Simulation summary

1. N8 Si3 Zr3 (Imm2, no. 44): LDA (remark: doubtful: it includes the strain energy of another functional's geometry) formation energy from the elements -1.30 eV/atom
2. Br4 Ca1 Cd1 (C2/m, no. 12): PET-OMat-S+D3(BJ) (machine-learned potential) formation energy from the elements -1.72 eV/atom
3. TiSi4C4Sn (P3m1): r2SCAN (remark: doubtful: it includes the strain energy of another functional's geometry) formation energy from the elements 0.18 eV/atom
4. Ba2 I2 Se1 (Ibam, no. 72): PBE formation energy from the elements -1.90 eV/atom